We ran PET-OMat-S (machine-learned potential) on BeZn3S4 (I-42m) and found that its bulk modulus is 75 GPa.
We ran PET-OMAD-S (machine-learned potential) on Cd2Ge2PSb3 (C2) and found that its enthalpy of formation is 0.04 eV atom⁻¹.